{"compound": "HfVS2Se2", "system": "neutral Va(V) center in a sheet, 36-atom simulation cell, with respect to the elemental phases", "method": "LDA", "remark": "doubtful: it includes the strain energy of another functional's geometry", "E_f [eV]": 3.88}
{"compound": "MgCd3SeTe3", "space_group": "R3m", "system": "neutral Vac(Te) center (site 3 of 3), 32-atom simulation cell, with respect to the elemental phases", "method": "LAK", "remark": "doubtful: it includes the strain energy of another functional's geometry", "E_f [eV]": 2.36}
{"compound": "TiMoS2Se2", "space_group": "P3m1", "system": "neutral Ti vacancy, 24-atom cell, from the pure elements", "method": "rVV10", "remark": "doubtful: the cell, or its vacuum, may be too small for this result", "E_f [eV]": 3.96}
{"compound": "GaSi3C3N", "space_group": "Pm", "system": "neutral Vac(C) center (site 3 of 3), 32-atom simulation cell, with respect to the elemental phases", "method": "TM", "remark": "doubtful: it includes the strain energy of another functional's geometry", "E_f [eV]": 4.78}
{"compound": "Hf6C5O", "space_group": "C2/m", "system": "neutral Vac(Hf) center (site 1 of 2), 36-atom simulation cell, with respect to the elemental phases", "method": "r2SCAN", "E_f [eV]": 6.57}
{"compound": "Cu3Si", "space_group": "C2/m", "system": "neutral Cu vacancy (site 2 of 3), 32-atom cell, Cu-rich", "method": "r2SCAN", "E_f [eV]": 0.70}
{"compound": "In5Ga2As3Sb4", "space_group": "Cm", "system": "neutral Sb-on-In antisite (site 5 of 5), 42-atom cell, from the pure elements", "method": "r2SCAN+D3(BJ)-ATM", "E_f [eV]": 1.64}
{"compound": "V-Zn-Ga compound VZn2Ga", "space_group": "P4/mmm", "system": "neutral Zn(V) center, 32-atom simulation cell, with respect to the elemental phases", "method": "r2SCAN", "E_f [eV]": 1.93}
{"compound": "Cu-In-Sn compound Cu8In3Sn", "space_group": "Cm", "system": "neutral Vac(Cu) center (site 1 of 4), 36-atom simulation cell, with respect to the elemental phases", "method": "MACE-MPA-0 (machine-learned potential)", "E_f [eV]": 0.64}
{"compound": "Po", "space_group": "R-3m", "system": "neutral Ar interstitial, 32-atom cell, from the pure elements", "method": "PBEsol", "E_f [eV]": 3.13}
{"compound": "Ti-Cu-Al compound TiCu2Al", "space_group": "P63/mmc", "system": "neutral Vac(Cu) center, 32-atom simulation cell, with respect to the elemental phases", "method": "r2SCAN", "E_f [eV]": 1.47}
{"compound": "RbCrSe2 (rubidium chromium selenide)", "space_group": "R3m", "system": "neutral Vac(Se) center (site 1 of 2), 28-atom simulation cell, with respect to the elemental phases", "method": "r2SCAN", "E_f [eV]": 3.01}